Simulation summary

Task: estimate the r²SCAN result for TaVO₅ (P2₁/m) (+2.4% equibiaxial strain in (001)).
Answer: hole mass (harmonic mean over directions) 2.312 m_e

Q: What does GGA-PBEsol give for CaHgAs (P63/mmc)?
A: The density is 7.445 g/cm³, the mean distance to the nearest neighbour is 2.935 Å, the lattice constant a is 4.782 Å, the lattice constant c is 7.109 Å and the mean distance from the Hg site to its 3 nearest neighbours is 2.761 Å.

Q: What does GFN1-xTB (tight binding) give for AlB₅P₆ (Amm2)?
A: The volume is 17.6 Å³/atom.

Q: What does DFT-LDA give for WMo2Se6 (P3m1)?
A: The theoretical band gap is 0.83 eV.